Simulation summary

## a-InGaZnO$_{4}$ (low density, 5.24 g/cc), H atom (neighbours Zn at 1.68 Å (which has 3 O), Zn at 1.74 Å (4 O); nearest O at 2.38 and 2.44 Å) with the most spin in its sphere at an O vacancy holding two H (charge +1; as two H on metals; the missing O was bonded to 2 In and 2 Zn; nearest metals In at 2.0 Å, In at 2.2 Å, Zn at 2.2 Å, Zn at 2.3 Å and Ga at 3.4 Å)
HSE06 on r²SCAN geometries results
remark: a learned potential made the glass; this form is never the stable one in HSE06
s-channel spin population in the atom's projector augmented-wave sphere: 0.199 electrons

## densified vitreous SiO$_{2}$, one CO molecule, most favorable site in one cell, center to nearest glass atom 2.56 Å before insertion, shortest contact after insertion 2.69 Å for C–O, no thermal motion
r²SCAN+rVV10 results
remark: the glass is a bond-switching model
highest harmonic frequency of the guest (host atoms fixed): 2180 cm^-1
harmonic wavenumber ν̃ of the 2nd highest guest mode in a rigid glass matrix: 240 cm^-1
harmonic wavenumber ν̃ of the 3rd highest guest mode in a rigid glass matrix: 210 cm^-1
4th highest guest harmonic frequency in the frozen-host approximation: 180 cm^-1
5th highest guest harmonic frequency in the frozen-host approximation: 150 cm^-1
6th highest guest harmonic frequency in the frozen-host approximation: 80 cm^-1